| compound | symmetry | functional | result |
|---|---|---|---|
| Fe₃Au₂ | #123 | hybrid DFT (HSE06) | volume 15.1 Å³/atom |
| Hf₃V₂C₄N | #160 | DFT (r2SCAN) | density of states within about 0.2 eV of the Fermi level 0.287 states/eV per atom |